| crystal | symmetry | case | method | remark | result |
|---|---|---|---|---|---|
| Ta3N5 | Cmcm | interstitial Li | r2SCAN | - | Bader charge on Li for defect charge state q = +1 0.90 e |
| F-43m phase of SiGe with Bi-for-Ge substitution at 6.25% of the Ge positions (doping level 1.5×10²¹ cm⁻³) | - | ordered alloy, periodic array of neutral dopants, at the undoped r2SCAN lattice, no spin-orbit coupling | LAK on r2SCAN geometries | the same calculation in HSE06 missed its lab check | theoretical band-gap change ΔEg for jellium electron doping of the pure host to the same carrier concentration -0.008 eV |
| gaseous Al(NMe2)(OH)2 | - | - | PBE0-D3(BJ) | - | molecular dipole moment 1.34 D; HOMO eigenvalue -6.31 eV; theoretical E_LUMO − E_HOMO 5.62 eV; zero-point energy (ZPE) 288.4 kJ mol⁻¹; absolute entropy at 298 K (standard state) 381 J/(mol K); ω of the strongest IR band (harmonic) 2979 cm⁻¹ |
| the gas-phase dissociative ionization e⁻ + CHI → CI⁺ + H + 2 e⁻ | - | - | ωB97M-V//ωB97X-D3(BJ) | a ground state's spin is unsure | thermochemical threshold at 0 K 12.07 eV |
| Si(100)-(2×1), with one OH and one H on each dimer, and every OH on the same side of the row | - | 1.18 nm² cell | r2SCAN+rVV10 | - | valence band maximum of the slab relative to vacuum -4.90 eV; E_LUMO − E_vac of the slab -3.56 eV |
| thermal atomic layer deposition of WSi₂ from WF₆ followed by SiH₃N(CH₃)₂ on the Si-terminated (112) surface of tetragonal WSi₂ | - | doses: 10 Pa for 2 s then 100 Pa for 10 s, with 5 s purges | a mean-field microkinetic model on RPBE//rev-vdW-DF2 (worse than guessing on published processes) | this model missed its lab check; some by-products' volatility is assumed; saturation is unsure, as dense layers rebuild the surface; no growth of WSi2; that may be false, as this functional puts deposition too far uphill | net Si atom uptake per ALD cycle at 200 °C 0.00 atoms/nm²; net W atom uptake per ALD cycle at 200 °C 0.00 atoms/nm² |
| gas-phase reaction CH3CH(CH3)NCHCHO → CH3CHNCHCHO + CH3 | - | - | a collision-limit estimate on r2SCAN-D4//PBE0-D3(BJ) with Lindemann falloff | not checked against measurements | log10 of the upper-bound rate coefficient in s⁻¹ (300 °C, 100 Pa N₂ buffer gas) -3.3 |
| C | Fd3̄m, No. 227 | N_C–Hᵢ center, charge +1, spin 1/2, about C3v symmetry, nucleus: H with 1 N at 1.07 Å and 1 C at 1.20 Å, part of the defect, 1.2 Å from the atom with the most spin | r2SCAN on HSE06 geometries | - | ¹H isotropic hyperfine coupling constant -16.1 MHz; ¹H anisotropic hyperfine constant b (A∥ = a + 2b) 72.3 MHz; net spin within the atom's Voronoi cell 0.126 electrons |
| one Ar atom on free-standing monolayer h-BN with a four-atom hole (one N and its three neighbours) whose 6 rim atoms are replaced by O | - | - | transition-state theory on r2SCAN+rVV10 | not checked against measurements; rough, by a factor of ten or more; no tunnelling | log10 of the number of permeation-barrier crossings per pore per second from feed gas at 1 bar and 25 °C -16.0; log10(A/s⁻¹) for barrier crossing through the sheet, per pore, from the gas at 1 bar and 25 °C 5.6; log10 of the number of permeation-barrier crossings per pore per second from feed gas at 1 bar and 400 °C -3.8; log10(A/s⁻¹) for barrier crossing through the sheet, per pore, from the gas at 1 bar and 400 °C 5.8 |
| cyclo[CH₂CH₂CH₂CH₂CH₂]/Mo₃Si(110) adsorption system (Si-terminated surface) | - | - | RPBE//rev-vdW-DF2 | the same calculation in rev-vdW-DF2 missed its lab check | ΔE_ads (negative for stable adsorption) 0.25 eV; formation energy ΔEf with respect to gaseous CH₄ and H₂ 4.35 eV |
| ZrO₂ with the monoclinic P21/c structure, Al acceptors on 6.25% of the cation sublattice, O-site vacancies (1.56%) providing charge compensation | - | clamped to the polar phase's (001) plane at 0% biaxial strain, in its own lowest orientation, one quasi-random Zr30Al2O63 cell | HSE06 on r2SCAN+rVV10 geometries | not checked against measurements | theoretical bandgap (counting any defect levels) 5.2 eV |
| hydroxylated α-quartz SiO₂(0001) (9.7 geminal silanols/nm²) | - | ordered monolayer of the silanetriol C11H24O3Si (O-H* + R-Si(OH)3 → O-Si(OH)2R* + H2O, R = undec-10-enyl), 3.25 molecules per nm², 2 per cell | rev-vdW-DF2 | the silanes aren't cross-linked; includes a rearrangement of the surface | total number of gauche linkages in the tails 0 per cell; mean number of surface anchoring bonds 1 per molecule; mean d(Si_mol–O_surf) 1.66 angstrom |
| isolated neutral Li–Lu atom pair | - | lowest electronic state found, spin-unrestricted | scalar-relativistic MP2 | unlike r2SCAN's | Nα − Nβ at R = 0.125 Å 4; Nα − Nβ at R = 0.35 Å 2 |
| bare Co(0001) surface | - | ordered monolayer of the phosphonic acid C4H11O3P (R-PO(OH)2 → RPO3* + H2, R = butyl) | BEEF-vdW on rev-vdW-DF2 geometries | this kind of calculation missed its lab check | SAM packing density with the lowest energy per adsorbate (3.17 vs 3.81 vs 4.76) 4.76 molecules/nm² |
| a-HfO₂ with OH coverage of 6.7 nm⁻² | - | C atom (in CHO2; bonded to H and 2 O) of reacted HCOOH (split into CHO2 (on Hf) and H (on O)), coverage 0.84 per nm² | HSE06 ΔSCF on r2SCAN+rVV10 geometries | not checked against measurements; one small patch, and a learned potential made the glass; other products may be lower; less sure, as electrons probably drifted into a level that the hole pulls down | C 1s BE relative to that of C coordinated to H and 2 O in HCOOH vapor -2.68 eV |
| the sublimation Cu2(C10H19N2)2(s) → Cu2(C10H19N2)2(g) (C10H19N2 has SMILES CC(C)(C)N=C1CCC(C)(C)[N-]1) | - | molecular crystal, space group P21/c, 2 formula units per primitive cell | r2SCAN+rVV10//rev-vdW-DF2 | the same calculation in rev-vdW-DF2 missed its lab check on differences between like compounds | vibrationless sublimation energy Δ_subE at 0 K 162.3 kJ mol⁻¹; solid-to-gas enthalpy change at 298 K 159.3 kJ mol⁻¹ |
| monoclinic (P21/c) ZrO2 with Y on 6.25% of the cation sites and Nb on 6.25% of the cation sites | - | stress-free, one quasi-random Zr28Y2Nb2O64 cell | r2SCAN+rVV10 | not checked against measurements | K_VRH 160 GPa; Hill-averaged shear modulus 90 GPa |
| NH₂* on Co/Si-terminated CoSi(100) | - | 1.17 nm² cell | r2SCAN+rVV10//rev-vdW-DF2 | not checked against measurements; the energy of spin polarization is rev-vdW-DF2's; the slab's lower magnetic state isn't used | mean energy of formation per adsorbate from NH₃(g) and H₂(g) at 0.9 per nm² -1.05 eV; mean energy of formation per adsorbate from NH₃(g) and H₂(g) at 3.4 per nm² -0.94 eV; mean energy of formation per adsorbate from NH₃(g) and H₂(g) at 5.1 per nm² -0.87 eV |
| wurtzite AlN | P63mc | vacancy of Al, charge -1, spin 1, about Cs symmetry, nucleus: N with 3 Al at 1.79 to 1.82 Å, 3.37 Å from the atom with the most spin, mean of 2 alike | r2SCAN on HSE06 geometries | in a test radical the isotropic part was over 25% off the all-electron value | ¹⁴N Fermi contact hyperfine constant 6.29 MHz; nitrogen-14 anisotropic hyperfine parameter (A∥ − a)/2 3.36 MHz |
| gaseous Ru(CO)3(NCMe) | - | name: (acetonitrile)tricarbonylruthenium | PBE0-D3(BJ)//ωB97X-D3(BJ) | not checked against measurements | ionisation energy (vertical) 7.34 eV; adiabatic ionization energy (AIE) 6.52 eV; electron affinity (vertical) 0.50 eV; adiabatic electron affinity (AEA) 0.78 eV; anion vertical electron detachment energy (VEDE) 1.34 eV |
| glassy In₂O₃ | - | O atom (bonded to 4 In; 2.99 Å from the defect) at interstitial H (charge -1; as H on metal; nearest metals In at 1.9 Å, In at 2.0 Å, In at 2.8 Å, In at 2.8 Å and In at 3.3 Å) | r2SCAN | such values missed their lab check; a learned potential made the glass; usually not the lowest form at this charge | nuclear quadrupole coupling constant C_Q of ¹⁷O 1.25 MHz; asymmetry ηQ of the quadrupole coupling tensor 0.76 |
| amorphous indium zinc oxide with an atomic In:Zn ratio of 5:1 | - | O atom (bonded to 2 In and 1 Zn at 1.93 to 2.03 Å), defect-free, quenched sample 1 | r2SCAN | such values missed their lab check; a learned potential made the glass | nuclear quadrupole coupling constant C_Q of ¹⁷O 5.30 MHz; asymmetry ηQ of the quadrupole coupling tensor 0.46 |
| the reaction CH2CO* + O* → CHCO* + OH* on Ru(10-11) | - | - | r2SCAN+rVV10//rev-vdW-DF2 | not checked against measurements | surface reaction energy ΔE, each adsorbate in its own cell 0.27 eV |
| β-Ga₂O₃ | - | Ge_Ga–Oᵢ center, in its lowest form at each charge | HSE06 | its two charges lie on unlike sites or axes; not checked against measurements | (+1/-1) charge transition level above the VBM at -1.5% hydrostatic volume change 2.709 eV; (+1/-1) charge transition level above the VBM at +1.5% hydrostatic volume change 2.647 eV; CTL (+1/-1) referenced to the valence band edge, +2% in-plane biaxial strain on (001) 2.527 eV; (+1/-1) charge transition level above the VBM at -1% strain under uniaxial stress along [100] 2.693 eV; (+1/-1) charge transition level above the VBM at +1% strain under uniaxial stress along [100] 2.664 eV |
| amorphous Ta₂O₅ with 4.7×10¹⁴ OH/cm² | - | reaction HfCp2Cl2 → HfC10H10Cl* + Cl* (HfCp2Cl2 = dichlorobis(cyclopentadienyl)hafnium), 1.27 nm² cell | ωB97M-V//r2SCAN+rVV10 | r2SCAN+rVV10 missed its lab check on barriers; one patch of a glass that a learned potential made; the slab has a lower form | transition-state energy relative to the adsorbed state 0.71 eV; apparent activation energy relative to the separated reactants -0.89 eV |
| amorphous TiO₂ with 4.1×10¹⁴ OH/cm² | - | reaction O-[C6H11]* + MoCl5 → O-MoCl4* + [C6H11]Cl at a full inhibitor layer of 3-hexyne (bound by hexyne + H* → C6H11*; 2.7 per nm²), 1.46 nm² cell, gas at 10 Pa | transition-state theory on HSE06-D3(BJ)//r2SCAN+rVV10 | not checked against measurements; an unconfirmed saddle; one patch of a glass that a learned potential made; the separated products may be too high; with estimated vibrations | log10 of the site-normalised net rate (s⁻¹) at 250 °C, parallel reactions not considered -5.8; log10 of the site-normalised net rate (s⁻¹) at 400 °C, parallel reactions not considered -4.9; log10 of the site-normalised net rate (s⁻¹) at 550 °C, parallel reactions not considered -4.3 |
| ZnInGaO₄ | R3m, No. 160 | point defect Sb_Zn, ordered model, charge +3, no free-carrier scattering, 1e20 defects/cm³ | PBEsol (partly with r2SCAN force constants) + T-matrix and Boltzmann transport | the same calculation in r2SCAN missed its lab check on dopants that give free carriers; the real, disordered material conducts heat much less well | mode-averaged phonon scattering rate at 0.5 THz due solely to defect-induced mass disorder 0.0043 ns⁻¹; mode-averaged phonon scattering rate at 1 THz due solely to defect-induced mass disorder 0.082 ns⁻¹; mode-averaged phonon scattering rate at 1.5 THz due solely to defect-induced mass disorder 0.57 ns⁻¹; mode-averaged phonon scattering rate at 2 THz due solely to defect-induced mass disorder 4.3 ns⁻¹; mode-averaged phonon scattering rate at 3 THz due solely to defect-induced mass disorder 39 ns⁻¹; mode-averaged phonon scattering rate at 4 THz due solely to defect-induced mass disorder 30 ns⁻¹ |
| Lu₅Pt₃ | P6₃/mcm, No. 193 | r2SCAN structure | HSE06 + Boltzmann transport with a constant relaxation time | the same calculation in r2SCAN missed its lab check on Hall coefficients for a constant mean free path; a component's sign depends on the scattering that is assumed | low-field Hall coefficient R0 for H ∥ a at T = 295 K 2.42 ×10⁻¹⁰ m³/C; ordinary Hall coefficient R0 in the low-field limit (T = 295 K, H ∥ c, negative for electrons) 0.314 ×10⁻¹⁰ m³/C; ordinary RH at 295 K (low-field limit, directional average, negative if electron-like) 1.72 ×10⁻¹⁰ m³/C |
| amorphous oxide with a metal composition of In:Ga:Zn = 5:1:6 | - | Zn atom (bonded to 4 O and 1 H; to 5 O without the defect; 1.68 Å from the defect) at an O vacancy holding one H (charge -1; as H on metal; the missing O was bonded to 2 In and 2 Zn; nearest metals In at 1.6 Å, In at 1.9 Å, In at 2.5 Å, Zn at 2.5 Å and Zn at 2.8 Å) | r2SCAN | such values missed their lab check; a learned potential made the glass; it may ionize in a larger cell; metals trap two of the electrons, and in HSE06 such forms are almost never as stable as charge +1; includes a lasting rearrangement of the glass | nuclear quadrupole coupling constant C_Q of ⁶⁷Zn 12.1 MHz; asymmetry ηQ of the quadrupole coupling tensor 0.54 |
| zinc-blende GeSi | F-43m | Be on Ge's site, ordered model, charge -2, no free-carrier scattering | HSE06 (partly with r2SCAN force constants) + T-matrix and Boltzmann transport | the same calculation in r2SCAN missed its lab check on dopants that give free carriers; from a small supercell, whose images affect the defect strongly; the real, disordered material conducts heat much less well | defect density required to reduce the lattice thermal conductivity by 10% at 300 K 1.4e+19 cm^-3; defect density required to reduce the lattice thermal conductivity by 50% at 300 K 1.8e+20 cm^-3 |
| AlAs | F-43m | perfect 60° dislocation, Burgers vector 1/2⟨110⟩, line along ⟨110⟩, glide plane (111), core structure: glide set, with a 5/7 ring and a single period, dipole array with cores 20 Å apart | r2SCAN | not checked against measurements | mean core energy of the Al and As cores for a core radius of one Burgers vector 0.410 eV/Å; average dislocation energy per unit length for the aluminum and arsenic cores, core and elastic terms included 1.042 eV/Å; prelogarithmic factor Kb²/4π 0.446 eV/Å; dislocation excess volume per unit length (average of Al and As cores) 0.6 Å³/Å |
| HF₂⁻ attack on a Si(OH)F₂-OSiH₃ cluster representing SiO₂ with Si–O bond rupture in aqueous medium | - | 4 further explicit waters, etchant at 1 mol/L, associative path | r2SCAN-D4/SMD//B3LYP-D4 | this method missed its lab check; in ωB97M-V/SMD it lies below a neighboring minimum, so is no barrier from that side | ΔG(TS3, H transfer) vs. separated reactants at 25 °C -14.7 kJ mol⁻¹ |